{"compound": "MoW3V3", "space_group": "P-1, #2", "system": "(010) facet, d_slab = 12.6 Å", "method": "PBEsol", "electron work function [eV]": 4.2}
{"compound": "In3PdRu2Sc3", "space_group": "P-62m, #189", "system": "(10-10) facet, d_slab = 6.6 Å", "method": "PBEsol", "electron work function [eV]": 3.7}
{"compound": "Mo5WNb4", "space_group": "P4/mmm, #123", "system": "(110) facet, d_slab = 9.0 Å", "method": "LDA", "electron work function [eV]": 4.4}
{"compound": "Hf4C3N", "space_group": "P4/mmm", "system": "(110) surface, 11.4 Å film", "method": "PBEsol", "electron work function [eV]": 3.5}
{"compound": "Sr5Mg", "space_group": "R32", "system": "(10-10) surface, 6.0 Å film", "method": "r2SCAN", "electron work function [eV]": 2.5}
{"compound": "RhHfSi", "system": "(100) thin film, around 13 Å in thickness", "method": "LDA", "electron work function [eV]": 3.0}
{"compound": "Zn2AgPd6", "space_group": "Fmmm, #69", "system": "(001) facet, d_slab = 12.0 Å", "method": "PBEsol", "electron work function [eV]": 5.0}
{"compound": "CoY3Te", "space_group": "P21/m, #11", "system": "(110) facet, d_slab = 10.4 Å", "method": "HSE06", "electron work function [eV]": 3.1}
{"compound": "Pd2Sr3As3", "space_group": "Cmcm, #63", "system": "(010) facet, d_slab = 11.2 Å", "method": "r2SCAN", "electron work function [eV]": 3.3}
{"compound": "AuNi2PtSc4", "space_group": "R-3m, #166", "system": "(11-20) facet, d_slab = 4.6 Å", "method": "r2SCAN", "electron work function [eV]": 3.4}
{"compound": "Ga2PdY", "space_group": "Cmcm, #63", "system": "(010) facet, d_slab = 5.0 Å", "method": "HSE06", "electron work function [eV]": 3.4}
{"compound": "Ni5Pd2Pt2", "space_group": "C2/m, #12", "system": "(100) facet, d_slab = 15.6 Å", "method": "PBEsol", "electron work function [eV]": 4.8}
{"compound": "Ru3VSi2", "space_group": "P4/mmm, #123", "system": "(110) facet, d_slab = 6.2 Å", "method": "HSE06", "remark": "doubtful", "electron work function [eV]": 4.7}
{"compound": "Hf3ZnO", "space_group": "Cmcm", "system": "(110) surface, 6.4 Å film", "method": "vdW-DF3-opt1", "electron work function [eV]": 3.8}
{"compound": "Ru4NbTi3", "space_group": "P4/mmm, #123", "system": "(110) facet, d_slab = 8.7 Å", "method": "r²SCAN+rVV10", "electron work function [eV]": 4.7}
{"compound": "Al3CuNi4", "space_group": "P4/mmm, #123", "system": "(110) facet, d_slab = 4.1 Å", "method": "PBEsol", "electron work function [eV]": 4.7}
{"compound": "Ga2Rh4La3", "space_group": "C2/m, #12", "system": "(010) facet, d_slab = 8.4 Å", "method": "SOGGA", "electron work function [eV]": 3.2}
{"compound": "AgNiCaGe", "space_group": "P4/nmm, #129", "system": "(100) facet, d_slab = 7.9 Å", "method": "r2SCAN", "electron work function [eV]": 3.2}
{"compound": "Al4AgNi3", "space_group": "P4/mmm, #123", "system": "(110) facet, d_slab = 4.1 Å", "method": "HSE06", "electron work function [eV]": 4.7}
{"compound": "In2AuPd8", "space_group": "Immm, #71", "system": "(010) facet, d_slab = 10.6 Å", "method": "HSE06", "electron work function [eV]": 4.9}
{"compound": "CuSnSb", "space_group": "F-43m", "system": "(110) surface, 6.9 Å film", "method": "WC", "electron work function [eV]": 4.3}
{"compound": "WVO4", "space_group": "I41md", "system": "(110) surface, 7.1 Å film", "method": "HSE06", "electron work function [eV]": 5.0}
{"compound": "Fe2ThSi2", "space_group": "I4/mmm, #139", "system": "(100) facet, d_slab = 8.0 Å", "method": "PBEsol", "electron work function [eV]": 4.3}
{"compound": "CrB-type YGe", "system": "(110) facet, d_slab = 15.8 Å", "method": "HSE06", "electron work function [eV]": 2.3}